DFT results

elementary reaction Mo(C6H6)(CO)3(ads) → Mo(cyclo[CCHCHCHCHCH])(CO)3(ads) + H(ads) on Mo(110) bearing 9.1 pre-adsorbed CO per nm², slab area 1.75 × 10⁻¹⁴ cm² per cell / rev-vdW-DF2 (remark: this method missed its lab check on clean surfaces' barriers; the barrier may be too high, as the path starts above the reactants' lowest state) / barrier height from the adsorbed reactant to the transition state: 2.85 eV
bond scission step AlI3* → AlI2* + I* on the Al/Co-terminated (110) facet of CoAl at an initial coverage of 6.6 Cl* per nm², slab area 0.91 × 10⁻¹⁴ cm² per cell / RPBE//rev-vdW-DF2 (remark: the layer rearranges into a higher form than its reference, and a lower one may exist; the saddle has no imaginary mode on a rigid slab; the reactant is unbound in this method, so this means little) / barrier height from the adsorbed reactant to the transition state: 0.80 eV
the reaction Mo(N(CH3)2)2* → Mo(N(CH3)2)* + N(CH3)2* on Si-terminated Mo5Si3(110) / rev-vdW-DF2 (remark: this method missed its lab check) / barrier height from the adsorbed reactant to the transition state: 0.54 eV
reaction Ni(CH2CHCH2)(Cp)* → Ni(cyclo[CCHCHCHCH])(CH2CHCH2)* + H* on Al/Ni-terminated NiAl(110) precovered with 4.3 C2H5 per nm², slab area 0.94 × 10⁻¹⁴ cm² per cell / RPBE//rev-vdW-DF2 (remark: the layer rearranges into a higher form than its reference, and a lower one may exist; the reactant is unbound in this method, so this means little) / barrier height from the adsorbed reactant to the transition state: 2.01 eV
Ni(CO)4(ads) → Ni(CO)3(ads) + CO(ads) on NiSi2(111) (Si termination, Ni precoverage 15.6 nm⁻²), slab area 1.15 × 10⁻¹⁴ cm² per cell / r²SCAN+rVV10//rev-vdW-DF2 (remark: the same calculation in rev-vdW-DF2 missed its lab check on clean surfaces' barriers; an adsorbed state may be short-lived; it may split as it lands; the saddle is mainly another motion than the bond's breaking) / barrier height from the adsorbed reactant to the transition state: 0.09 eV
reaction Al(iPr-amd)I* → Al(iPr-amd)* + I* on Al/Cu-terminated θ-CuAl2(101), iPr-amd: N,N'-diisopropylacetamidinate / RPBE//rev-vdW-DF2 (remark: the top lies below the separated reactants or products) / barrier height from the adsorbed reactant to the transition state: -0.33 eV
reaction Ti(CH3)2(NH3)Cp2* → Ti(CH3)(NH3)Cp2* + CH3* on N/Ti-terminated TiN(100) / RPBE//rev-vdW-DF2 / barrier height from the adsorbed reactant to the transition state: 0.69 eV
bromine transfer from adsorbed SiBrI3 to the Si-terminated (10-11) surface of hexagonal MoSi2 to form adsorbed SiI3 / rev-vdW-DF2 (remark: this method missed its lab check) / barrier height from the adsorbed reactant to the transition state: 0.66 eV / energy of the activated complex relative to the reactant in the gas phase: -0.07 eV
the reaction CH2CHC* → CHCHC* + H* on Rh(100) / rev-vdW-DF2 (remark: this method missed its lab check) / barrier height from the adsorbed reactant to the transition state: 0.73 eV
reaction Ni(NO)* → Ni* + NO* on Ni/Si-terminated NiSi(010) (axes b < a < c) / rev-vdW-DF2 (remark: this method missed its lab check) / barrier height from the adsorbed reactant to the transition state: 0.49 eV
bond-breaking step Ti(CH3)Cl* → TiCl* + CH3* on C54-TiSi2(131) (a < b < c) terminated in Si/Ti / r²SCAN+rVV10//rev-vdW-DF2 (remark: the same calculation in rev-vdW-DF2 missed its lab check; the surface itself rearranges) / barrier height from the adsorbed reactant to the transition state: 1.15 eV
reaction Ru(acac)* → Ru(CH3C(O)CHC(CH2)O)* + H* on Al/Ru-terminated RuAl(110), acac: acetylacetonate / RPBE//rev-vdW-DF2 / barrier height from the adsorbed reactant to the transition state: 0.46 eV
dissociation of adsorbed CH3CH2CH2 into adsorbed CH3CH2CH and H on Ir(100) / optB88-vdW//rev-vdW-DF2 (remark: the same calculation in rev-vdW-DF2 missed its lab check) / barrier height from the adsorbed reactant to the transition state: 0.16 eV
formation of SiHCl2* and Cl* from SiHCl3* on the Co/Si-terminated CoSi(100) slab with PF3 preadsorbed at a surface density of 4.3 nm⁻², slab area 1.17 × 10⁻¹⁴ cm² per cell / optB88-vdW//rev-vdW-DF2 (remark: the same calculation in rev-vdW-DF2 missed its lab check on clean surfaces' barriers; an adsorbed state may be short-lived; the saddle has no imaginary mode on a rigid slab; an earlier saddle may be higher) / barrier height from the adsorbed reactant to the transition state: 1.38 eV
reaction SiH2Cl2* → SiH2Cl* + Cl* on Ni-terminated δ-Ni2Si(100) (axes b < a < c) precovered with 5.7 CO per nm², slab area 1.05 × 10⁻¹⁴ cm² per cell / optB88-vdW//rev-vdW-DF2 (remark: the same calculation in rev-vdW-DF2 missed its lab check on clean surfaces' barriers; the layer rearranges into a higher form than its reference, and a lower one may exist; an adsorbed state may be short-lived; the barrier may be too high, as the path starts above the reactants' lowest state; the saddle has no imaginary mode on a rigid slab; the barrier may be too low, as DFT didn't follow the whole path) / barrier height from the adsorbed reactant to the transition state: 0.90 eV
the reaction SiI2N(C(CH3)(NCH3))(CH3)* → Me-amd* + SiI2* on Co/Si-terminated CoSi2(110), Me-amd: N,N'-dimethylacetamidinate / r²SCAN+rVV10//rev-vdW-DF2 (remark: the same calculation in rev-vdW-DF2 missed its lab check) / barrier height from the adsorbed reactant to the transition state: 0.45 eV
bond scission SiH3Cl* → SiH3* + Cl* on Ru/Si-terminated CsCl-structure RuSi(110) bearing 3.1 coadsorbed PF3 per nm², slab area 0.97 × 10⁻¹⁴ cm² per cell / rev-vdW-DF2 (remark: this method missed its lab check on clean surfaces' barriers; it may split as it lands; the barrier may be too high, as the path starts above the reactants' lowest state) / barrier height from the adsorbed reactant to the transition state: 0.70 eV
the reaction WOF4* → WOF3* + F* on Si-terminated tetragonal WSi2(112) precovered with 7.2 H per nm², 1.24 nm² cell / RPBE//rev-vdW-DF2 (remark: the barrier may be too high, as the path starts above the reactants' lowest state; the layer rearranges into a higher form than its reference, and a lower one may exist) / barrier height from the adsorbed reactant to the transition state: 0.90 eV
surface reaction Al(CH3)3I* → Al(CH3)2I* + CH3* on η2 CuAl(001) (Al/Cu termination, b < c < a setting) / RPBE//rev-vdW-DF2 / barrier height from the adsorbed reactant to the transition state: 0.29 eV
reaction Ta((CH3)3CN)(N(CH3)2)3(NH2)* → Ta((CH3)3CN)(N(CH3)2)3* + NH2* on N-terminated ε-TaN(10-11) / RPBE//rev-vdW-DF2 / barrier height from the adsorbed reactant to the transition state: 0.42 eV
splitting of surface-bound Si2H6 into adsorbed SiH3SiH2 and one hydrogen adatom on the silicon-terminated (10-12) face of NbSi2 precovered with 6.5 bromine atoms per square nanometer, slab area 1.53 × 10⁻¹⁴ cm² per cell / RPBE//rev-vdW-DF2 (remark: the surface itself rearranges; an adsorbed state may be short-lived; the saddle has no imaginary mode on a rigid slab; DFT didn't follow the whole path; the reactant is unbound in this method, so this means little) / barrier height from the adsorbed reactant to the transition state: 1.10 eV
Al(C2H5)3_ads → Al(C2H5)2_ads + C2H5_ads on the Al/Rh-terminated (110) face of RhAl (areal density of preadsorbed Rh = 15.8 nm⁻²), slab area 1.01 × 10⁻¹⁴ cm² per cell / optB88-vdW//rev-vdW-DF2 (remark: the same calculation in rev-vdW-DF2 missed its lab check on clean surfaces' barriers; an adsorbed state may be short-lived; it may split as it lands) / barrier height from the adsorbed reactant to the transition state: 0.09 eV
the reaction TaF5* → TaF4* + F* on Si-terminated TaSi2(10-12) precovered with 13.8 H per nm², 1.53 nm² cell / RPBE//rev-vdW-DF2 (remark: the layer rearranges into a higher form than its reference, and a lower one may exist) / barrier height from the adsorbed reactant to the transition state: 1.18 eV / energy of the activated complex relative to the reactant in the gas phase: 1.18 eV
splitting of surface-bound CH3CH2I into surface-bound CH2CH2I and H on the ruthenium (0001) surface already carrying 1.9 cyclopentadienyl ligands per square nanometer, slab area 1.59 × 10⁻¹⁴ cm² per cell / optB88-vdW//rev-vdW-DF2 (remark: the same calculation in rev-vdW-DF2 missed its lab check on clean surfaces' barriers; the saddle is mainly another motion than the bond's breaking; a reactant or product has no intact minimum; further bonds break past the saddle) / barrier height from the adsorbed reactant to the transition state: 0.15 eV
the reaction Al(CH3)2Cl* → Al(CH3)2* + Cl* on Al/Sc-terminated Al3Sc(111) precovered with 2.5 (MeCp) per nm², 2.03 nm² cell / optB88-vdW//rev-vdW-DF2 (remark: the same calculation in rev-vdW-DF2 missed its lab check on clean surfaces' barriers; the surface itself rearranges; the layer rearranges into a higher form than its reference, and a lower one may exist; may include a further rebuilding of the surface) / barrier height from the adsorbed reactant to the transition state: 0.36 eV / energy of the activated complex relative to the reactant in the gas phase: -0.65 eV
reaction Al(N(CH3)2)3F* → Al(N(CH3)2)2F* + N(CH3)2* on Al-terminated D023-ZrAl3(110) / RPBE//rev-vdW-DF2 / barrier height from the adsorbed reactant to the transition state: 0.31 eV
bond cleavage in Mo(NH3)I2* yielding Mo(NH3)I* and I* on the Mo/N-terminated (001) facet of β-phase Mo2N / rev-vdW-DF2 (remark: this method missed its lab check; the saddle has no imaginary mode on a rigid slab; the saddle is mainly another motion than the bond's breaking) / barrier height from the adsorbed reactant to the transition state: 0.01 eV
reaction NiCp2* → Ni(Cp)* + (Cp)* on Al-terminated Ni2Al3(10-11) / r²SCAN+rVV10//rev-vdW-DF2 (remark: the same calculation in rev-vdW-DF2 missed its lab check; may include the slab's own magnetism; DFT didn't follow the whole path; the saddle is mainly another motion than the bond's breaking) / barrier height from the adsorbed reactant to the transition state: 1.00 eV / energy of the activated complex relative to the reactant in the gas phase: -0.60 eV
SiCl3OH(ads) → SiCl3(ads) + OH(ads) on Mo3Si(110) (Si termination, O precoverage 11.8 nm⁻²), slab area 1.35 × 10⁻¹⁴ cm² per cell / RPBE//rev-vdW-DF2 (remark: the surface itself rearranges; it may split as it lands; the layer has a lower arrangement that the search missed; only an estimate, as no saddle converged; the reactant is unbound in this method, so this means little) / barrier height from the adsorbed reactant to the transition state: 2.24 eV